Computed values

* Mn₂FeAl (No. 123): r2SCAN (remark: doubtful: it relaxed to a cell whose proportions differ from the given one's by over 8%) lowest zone-center optical phonon frequency (negative if imaginary) 227.1 cm-1
* Cs₂K₂Cd₄AsP₃ (No. 8), at 0.5 gigapascals: HSE06 lowest zone-center optical phonon frequency (negative if imaginary) 42.80 cm-1
* Mo2P3 (P-6m2): PBEsol lowest zone-center optical phonon frequency (negative if imaginary) 144.1 cm-1
* MgCdSSe (No. 25), at 1 gigapascals: r2SCAN lowest zone-center optical phonon frequency (negative if imaginary) 64.81 cm-1, Tr(κL)/3 at 300 K 9.316 W m⁻¹ K⁻¹, directionally averaged lattice thermal conductivity at 300 K without isotope scattering 9.669 W m⁻¹ K⁻¹
* Sc₄As₃Se (No. 65): PET-MAD-S 1.6 (machine-learned potential) lowest zone-center optical phonon frequency (negative if imaginary) 93.31 cm-1
* Na₂PoI₆ (No. 87): PBEsol lowest zone-center optical phonon frequency (negative if imaginary) -45.48 cm-1, average electronic part of the relative permittivity 5.991, n∞ (orientational average) 2.448
* Ga₃BAs₂Sb₂ (No. 25): r2SCAN lowest zone-center optical phonon frequency (negative if imaginary) 54.22 cm-1
* YCu₂GeSi (No. 107): HSE12s lowest zone-center optical phonon frequency (negative if imaginary) 103.6 cm-1
* RuAl2 (I4/mmm): PET-OMAD-S (machine-learned potential) lowest zone-center optical phonon frequency (negative if imaginary) 235.5 cm-1
* CdYAuGa (No. 216): PET-OMat-S (machine-learned potential) lowest zone-center optical phonon frequency (negative if imaginary) 80.90 cm-1
* Cu₂HgPbS₄ (No. 121), under biaxial strain of -1% in the (001) plane: PET-OMat-S (machine-learned potential) lowest zone-center optical phonon frequency (negative if imaginary) 48.57 cm-1
* TiAg3 (P63/mmc): MACE-MPA-0 (machine-learned potential) lowest zone-center optical phonon frequency (negative if imaginary) 61.51 cm-1
* chalcopyrite copper aluminium ditelluride, under biaxial strain of -1.5% in the (100) plane: HSE06 lowest zone-center optical phonon frequency (negative if imaginary) 56.85 cm-1
* SrSeO4 (I41/a), -2.25% biaxial strain in the (001) plane, other dimensions held: r2SCAN lowest zone-center optical phonon frequency (negative if imaginary) 102.8 cm-1, average electronic part of the relative permittivity 3.013, n∞ (orientational average) 1.736, refractive index difference ne − no -0.009
* MgZn₄SSe₄ (No. 119), uniaxial [001] strain of -1%: HSE06 lowest zone-center optical phonon frequency (negative if imaginary) 50.39 cm-1
* TiIrGe (No. 187): SevenNet-0 (machine-learned potential) lowest zone-center optical phonon frequency (negative if imaginary) 61.77 cm-1
* LiIn₂SbTe₂ (No. 119), under biaxial strain of -0.75% in the (110) plane: PBEsol lowest zone-center optical phonon frequency (negative if imaginary) 35.24 cm-1
* CsRbAl₂S₄ (No. 5), uniaxial [010] strain of -1%: r2SCAN lowest zone-center optical phonon frequency (negative if imaginary) 35.51 cm-1, average electronic part of the relative permittivity 3.248, n∞ (orientational average) 1.802
* AuCu₄ (No. 87): WC lowest zone-center optical phonon frequency (negative if imaginary) 125.2 cm-1
* In₂Ga₃SbAs₄ (No. 160): PBEsol lowest zone-center optical phonon frequency (negative if imaginary) 28.55 cm-1
* RuCuAl₄ (No. 166): PBEsol lowest zone-center optical phonon frequency (negative if imaginary) 93.96 cm-1, basal-plane ρe-ph at 300 K 12.29 micro-ohm cm, phonon contribution to the c-axis resistivity at 300 K 32.84 micro-ohm cm, electron-phonon coupling strength λ 0.429, electron mean free path at 300 K 8.469 nm
* BaPdIn (No. 187): HSE06 lowest zone-center optical phonon frequency (negative if imaginary) 59.87 cm-1
* MgGeP₂O₈ (No. 12): SevenNet-0+D3(BJ) (machine-learned potential) lowest zone-center optical phonon frequency (negative if imaginary) 144.3 cm-1
* K2HgSiS3Se (Cm): PBEsol lowest zone-center optical phonon frequency (negative if imaginary) 43.91 cm-1, average electronic part of the relative permittivity 5.356, n∞ (orientational average) 2.314
* Ag₂HgSiS₃Se (No. 8): PBEsol lowest zone-center optical phonon frequency (negative if imaginary) 21.71 cm-1
* Be₂Zn₃S₄Se (No. 119): r2SCAN lowest zone-center optical phonon frequency (negative if imaginary) 73.97 cm-1, average electronic part of the relative permittivity 5.372, n∞ (orientational average) 2.318, refractive index difference ne − no 0.017
* SrCaZn₂Cl₈ (No. 82): PBEsol lowest zone-center optical phonon frequency (negative if imaginary) 60.06 cm-1, average electronic part of the relative permittivity 3.379, n∞ (orientational average) 1.838, refractive index difference ne − no -0.031
* Sc₂O₂Te (No. 164): SevenNet-0 (machine-learned potential) lowest zone-center optical phonon frequency (negative if imaginary) 102.3 cm-1
* Ba5Se4Te (I4/m): HSE06 lowest zone-center optical phonon frequency (negative if imaginary) 55.09 cm-1
* TaPt₂Cu (No. 139): PBEsol lowest zone-center optical phonon frequency (negative if imaginary) 121.8 cm-1, basal-plane ρe-ph at 300 K 28.02 micro-ohm cm, phonon contribution to the c-axis resistivity at 300 K 21.27 micro-ohm cm, electron-phonon coupling strength λ 0.197, electron mean free path at 300 K 12.86 nm
* Rb2CuF5 (P4/mmm): r2SCAN (remark: not the ground state) lowest zone-center optical phonon frequency (negative if imaginary) 70.88 cm-1
* NaO₃ (sodium ozonide) (No. 4), +1% axial strain along [001] at fixed cross-section: PBEsol lowest zone-center optical phonon frequency (negative if imaginary) 73.41 cm-1